Simulation summary

Crystal	Case	Functional	Remark	Gain in theoretical tensile strength over the clean boundary (negative if weakened) [%]
Al segregated to a substitutional site at the Σ5 (210)[001] STGB in fcc Cu	one Al atom per 0.14 nm² of GB area, tension normal to the GB at 0 K, lateral lattice parameters fixed, 30-site bicrystal, minimum width 3.6 Å, GB spacing 12 Å	RPBE	not checked against measurements; too small to tell from the scatter between runs	0.5
substitutional Cd at the Σ7 (321)[1̄11] symmetric tilt grain boundary in fcc Al	one Cd atom per 0.30 nm² of GB area, tension normal to the GB at 0 K, lateral lattice parameters fixed, 52-site bicrystal, minimum width 4.9 Å, GB spacing 14 Å	r2SCAN	not checked against measurements	-26.9